Task: estimate the DFT-PBE result for tetragonal hafnium tungsten telluride (HfWTe$_8$) in #89.
Answer: atomic volume 30.6 A^3/atom

Task: estimate the RPBE result for a freestanding sheet of InFe$_3$O$_4$Cl$_4$ (remark: not the ground state).
Answer: maximum local spin moment 4.005 μ_B